Simulation summary

In the lab, SiC (F-43m) shows a linear thermal expansion coefficient of 4 10⁻⁶/K (cubic, single crystal, whisker). r2SCAN meta-GGA predicts that β-SiC has an αV/3 at room temperature (r2SCAN, full QHA) of 2.5 ×10⁻⁶ K⁻¹ and a fraction of the positive contribution to thermal expansion canceled by modes with negative Grüneisen parameters at room temperature (r2SCAN) of 0.00 %.

r2SCAN meta-GGA gives Sc2Os in No. 139 an αV/3 at room temperature (r2SCAN, full QHA) of 7.5 ×10⁻⁶ K⁻¹, a fraction of the positive contribution to thermal expansion canceled by modes with negative Grüneisen parameters at room temperature (r2SCAN) of 3 %, a minimum principal CTE α_min at room temperature (r2SCAN) of 4.4 ×10⁻⁶ K⁻¹ and a maximum directional CTE α_max (r2SCAN, 300 K) of 12.9 ×10⁻⁶ K⁻¹.

r2SCAN meta-GGA predicts that Ca2PbZrO6 in No. 2 has an αV/3 at room temperature (r2SCAN, full QHA) of 8.0 ×10⁻⁶ K⁻¹ and a fraction of the positive contribution to thermal expansion canceled by modes with negative Grüneisen parameters at room temperature (r2SCAN) of 0.00 %.

r2SCAN+rVV10 predicts that CsScTe2 in No. 166 has an αV/3 at room temperature (r2SCAN, full QHA) of 16.3 ×10⁻⁶ K⁻¹ and a fraction of the positive contribution to thermal expansion canceled by modes with negative Grüneisen parameters at room temperature (r2SCAN) of 0.00 %.